First-principles data

When oxygen vacancy with incorporated nitrogen near the interface between amorphous SiO₂ and the amorphous InGaZnO₄ beneath it (distance from interface 1 into the amorphous InGaZnO₄: 0.8 Å) is calculated with TASK (remark: one site in one model; the same calculation in HSE06 missed its lab check), the defect level (0/-1) above E_V of a-InGaZnO₄ is 1.35 eV.

When an O vacancy with 2 N in place of 2 O beside it near the interface of amorphous Al2O3 on amorphous InGaZnO4 (2.0 Å into the amorphous Al2O3 from interface 1) is calculated with r2SCAN (remark: one site in one model; the glass itself may hold the carrier; includes a wider rearrangement of the stack; the same calculation in HSE06 missed its lab check), the defect level (+3/+1) above E_V of a-InGaZnO₄ is 0.72 eV.